Calculated properties

Task: estimate the ωB97M-V without VV10//ωB97X-D3(BJ) result for gaseous Rh(C4H6) (name: (butadiene)rhodium) (remark: not checked against measurements).
Answer: mean static electronic polarisability 12.2 Å^3

Q: What does PBEsol + Landauer transport give for the L12 Al3Sc(111) / 4 atomic planes of hcp Ru(0001) / L12 Al3Sc(111) junction (films in order from the bottom, supercell of 3/13/3 surface cells, strained ≤ 1.8% to match, close-packed rows of each film at 16° then 16° to those of the film below, no misorientation between the two leads) (remark: the same calculation in r2SCAN missed its lab check on sharp joins of pure metals; an idealized interface)?
A: The area-normalized resistance is 2.01 fΩ m², the average probability of electron reflection is 52.4 % and the Landauer–Büttiker conductance per unit area is 0.2601 ×10¹⁵ S/m².

Task: estimate the rev-vdW-DF2 result for the reaction RuCp(CO)* → Ru(CO)* + (Cp)* on Ru(10-15) (remark: this method missed its lab check).
Answer: reaction barrier measured from the adsorbed reactant 0.77 eV

Task: estimate the PBEsol (partly with r2SCAN force constants) + T-matrix and Boltzmann transport result for Cu on Si's site in 3C-SiC (F-43m) (neutral, 3 unpaired electrons, 1e20 defects/cm³) (remark: the same calculation in r2SCAN missed its lab check; leaves out scattering by the defect's spin or reorientation; from a small supercell, whose images affect the defect strongly).
Answer: mean defect-induced phonon scattering rate at 2 THz 0.29 ns⁻¹, mean defect-induced phonon scattering rate at 3 THz 2.5 ns⁻¹, mean defect-induced phonon scattering rate at 4 THz 26 ns⁻¹, mean defect-induced phonon scattering rate at 6 THz 130 ns⁻¹, mean defect-induced phonon scattering rate at 8 THz 79 ns⁻¹ and mean defect-induced phonon scattering rate at 12 THz 110 ns⁻¹

Q: What does B3LYP-D4/C-PCM with no outer waters give for aqueous-phase [Mg(NH3)(H2O)5]2+ (octahedral, S = 0)?
A: The maximum harmonic vibrational wavenumber is 3840 cm-1.

Task: estimate the transition-state theory on ωB97M(2)//PBE0-D3(BJ) result for the gas-phase reaction P(OiPr)3 → PH(OiPr)2 + Me2CO (remark: not checked against measurements).
Answer: log10 k_uni (s⁻¹) in the high-pressure limit at 200 °C -15.6, log10 k_uni (s⁻¹) in the high-pressure limit at 300 °C -10.5 and log10 k_uni (s⁻¹) in the high-pressure limit at 400 °C -7.0

Q: What does RPBE//rev-vdW-DF2 give for the reaction TiCpCl2* + AlH3Cl* → TiHCpCl2* + AlH2Cl* on Al-terminated γ-TiAl(110) (remark: may include the slab's own magnetism; a bond is so stretched that an adsorbate may be little more than its pieces; the barrier may be far too high, as the path may not begin at the reactant's lowest pose; further bonds break past the saddle)?
A: The activation energy Ea (reference: reactants adsorbed separately) is 0.66 eV.

Task: estimate the r2SCAN+rVV10 result for COS adsorbed on Cl-terminated Si(100)-(2×1) with one Cl per dimer atom (molecular adsorption, coverage 0.85 nm⁻²).
Answer: minimum nonbonded C(ads)···Cl(surf) distance 3.44 Å, largest change in S-C bond length on adsorption 0.001 Å and largest change in C-O bond length on adsorption -0.001 Å

Q: What does LAK on r2SCAN geometries give for an O vacancy (charge +1; the missing O was bonded to 2 Ga; nearest metals Ga at 1.8 Å, Ga at 1.9 Å, Ga at 2.6 Å, Ga at 3.6 Å and Ga at 3.6 Å) in amorphous Ga2O3 (remark: not checked against measurements; a learned potential made the glass; the structure isn't a minimum in HSE06; this form is never the stable one in HSE06)?
A: The overall ESR hyperfine broadening from In, Ga and H nuclei (standard deviation σ) is 84.3 mT, the square root of the second central moment of the full EPR spectrum due to In, Ga and H hyperfine interactions without the nucleus contributing most is 8.7 mT and the spin participation ratio (as a fraction of a cell of about 180 atoms) is 0.030.

Task: estimate the PBEsol on HSE06 geometries result for interstitial H (charge -1; 8.9 Å into the Si from the interface; nearest its centre are H at 0.0 Å, Si at 1.7 Å and Si at 2.4 Å) in a stack of SiO2 on Si(001) (model 3) (remark: atoms' shifts narrowly missed their lab check; one small model of the interface).
Answer: defect-induced initial-state Si 2p core-level shift for one atom 1.7 Å from the defect center -0.40 eV, defect-induced initial-state Si 2p binding-energy shift averaged over 2 atoms 2.4 Å from the defect center -0.35 eV, defect-induced Si 2p BE shift without final-state effects (mean of 2 atoms 2.6 Å from the defect center, lower signed value of the 2 site types there) -0.48 eV, defect-induced ΔEB(Si 2p) (initial state, one atom 2.6 Å from the defect center, higher of 2 distinct values there) -0.32 eV, defect-induced initial-state Si 2p core-level shift for one atom 2.7 Å from the defect center -0.43 eV and defect-induced initial-state Si 2p core-level shift for one atom 2.8 Å from the defect center -0.28 eV

Q: What does r²SCAN give for an O atom (bonded to 1 In, 1 Ga and 1 Zn at 1.83 to 2.06 Å) in low-density a-InGaZnO4 (ρ = 5.53 g/cm³) (defect-free quenched configuration #7) (remark: such values missed their lab check; a learned potential made the glass)?
A: The oxygen-17 quadrupolar coupling C_Q is 4.69 MHz and the asymmetry parameter η of the electric field gradient tensor is 0.57.

Q: What does transition-state theory on ωB97M-V//r2SCAN+rVV10 give for the reaction O-[C4H12NSi]* + AlMe2(OiPr) → O-AlMe(OiPr)* + [C4H12NSi]Me (AlMe2(OiPr) = isopropoxodimethylaluminium) at a full inhibitor layer of bis(dimethylamino)dimethylsilane (bound by SiMe2(NMe2)2 + H* → SiC4H12N* + C2H7N; 1.8 per nm²) on amorphous Al2O3 with 7.2 OH per nm² (1.11 nm² cell, gas at 10 Pa) (remark: not checked against measurements; one patch of a glass that a learned potential made; the slab has a lower form; with estimated vibrations)?
A: The common logarithm of the forward reaction rate coefficient (per second, from the adsorbed state) at 250 °C is -12.4.

Task: estimate the DD-RSH-CAM result for substitutional Ag on the Hf site (Ag_{Hf}) in hafnium dioxide (Pca2_1) (remark: less sure for a partly filled d or f shell; the carriers may be the host's own; a charge may not be stable).
Answer: (+1/0) CTL above the VBM 1.34 eV and (+1/0) CTL below the CBM 5.76 eV

Task: estimate the r2SCAN-D4//ωB97X-D3(BJ) result for the gas-phase dissociative ionization e⁻ + SiHMe(OEt) → SiMe(OEt)⁺ + H + 2 e⁻ (remark: not checked against measurements).
Answer: thermodynamic threshold energy at 0 K 10.02 eV

Q: What does HSE give for As on Ga's site next to a vacancy of Ga in zinc-blende GaAs (F-43m) (in its lowest form at each charge)?
A: The (0/-1) CTL above the VBM is 0.31 eV, the pressure dependence of the (0/-1) level above EV, d(ET − EV)/dP is -13 meV/GPa and the shift per unit pressure of the (0/-1) trap depth measured from the conduction band edge, EC − ET is 130 meV/GPa.

Task: estimate the scalar-relativistic PBE0 result for an isolated Ru⁰–Ru⁰ atom pair (collision: head-on, energy: CM frame, electronic state: lowest found) (remark: not checked against measurements).
Answer: closest-approach distance at 1000 eV 0.686 Å and closest-approach distance at 3000 eV 0.4874 Å

Task: estimate the r2SCAN+rVV10 result for polar orthorhombic (Pca21) ZrO2 with Fe on 6.25% of the cation sites and compensating vacancies on 1.56% of the O sites (σ = 0, one Zr30Fe2O63 SQS supercell, coherent polarization reversal with polar/spacer layer exchange).
Answer: mean anion displacement relative to the cations 0.516 Å and anion effective charge Z_eff averaged over its displacement -1.97 e

Q: What does scalar-relativistic PBE0 give for an isolated neutral Al–In atom pair (lowest state found, E(AB) − E(A) − E(B)) (remark: not checked against measurements)?
A: The energy relative to the separated atoms at R = 0.2 Å is 11307.3 eV, the energy relative to the separated atoms at R = 0.25 Å is 6955.4 eV, the energy relative to the separated atoms at R = 0.3 Å is 4612.2 eV, the energy relative to the separated atoms at R = 0.35 Å is 3214.9 eV, the energy relative to the separated atoms at R = 0.4 Å is 2274.6 eV and the energy relative to the separated atoms at R = 0.45 Å is 1633.1 eV.

Task: estimate the HSE result for the Ta-Pt compound TaPt2 (Cmcm) (r2SCAN-relaxed structure, c < b < a).
Answer: average Fermi velocity 7.12 ×10⁵ m/s

Q: What does GGA-PBEsol give for the band of the bend of OH bonded to Hf and Si (one mode per cell) at the reacting site after the step Hf-O-H* + HfCl4 → Hf-O-HfCl3* + HCl (earlier: HfCl4 binds at O-H and loses Cl as HCl, then H2O replaces the grafted group's Cl with OH, releasing HCl (three times)) on (101) surface of α-cristobalite SiO2 with 4.9 Q³ silanols/nm² (in-plane cell area of 1.6 nm²) (remark: not checked against measurements; the product may have lower forms; rough, from few k-points)?
A: The in-plane IR intensity per cell (x + y) is 110 km/mol.

Q: What does optB86b-vdW give for a parallel bilayer of BN midway between Ab Bc and Ab Ca stacking (layers pressed together at 1 GPa, registry given from bottom to top, anions as capital letters) (remark: not checked against measurements; sensitive to the choice of valence shells)?
A: The energy (enthalpy) relative to Ab Bc stacking is 5.70 meV per unit cell and the interlayer spacing d (between the facing atomic planes) is 3.220 Å.

Q: What does scalar-relativistic LDA give for an isolated neutral He–Mo atom pair (lowest state found, E(AB) − E(A) − E(B)) (remark: not checked against measurements)?
A: The energy relative to the separated atoms at R = 0.3 Å is 760.9 eV, the energy relative to the separated atoms at R = 0.35 Å is 542.6 eV, the energy relative to the separated atoms at R = 0.4 Å is 391.8 eV, the energy relative to the separated atoms at R = 0.45 Å is 285.9 eV, the energy relative to the separated atoms at R = 0.5 Å is 211.3 eV and the energy relative to the separated atoms at R = 0.6 Å is 120.2 eV.

Task: estimate the CCSD(T)//PBE0-D3(BJ) result for the gas-phase reaction Pb(OEt)2 → Pb(OH)(OEt) + C2H4 (remark: not checked against measurements).
Answer: ΔH_rxn at 298 K 49.8 kJ mol⁻¹

Task: estimate the rev-vdW-DF2 result for SiMe3Cl adsorbed on bare Pt(111) (coverage 0.94 per nm², intact) (remark: at best metastable, as a reacted form is lower in r2SCAN+rVV10).
Answer: shortest bond from adsorbate Cl to surface Pt 2.66 Å